Simulation summary

Compound & System & Theory & Remark & ¹⁷O QCC (C_Q) [MHz] & η$_{Q}$ \\
\hline
InGaZnO$_{4}$ in the amorphous phase & O atom (neighbours Ga at 1.93 Å (which has 4 O), Zn at 2.01 Å (5 O), Zn at 2.06 Å (4 O), In at 2.23 Å (6 O); 3.59 Å from the defect) at an O vacancy (charge +2; the missing O was bonded to 1 In and 3 Zn; nearest metals Zn at 2.0 Å, In at 2.2 Å, Zn at 2.4 Å, Zn at 2.7 Å and Zn at 3.3 Å) & HSE06 on r2SCAN geometries & such values missed their lab check; a learned potential made the glass; includes a lasting rearrangement of the glass & -2.70 & 0.89 \\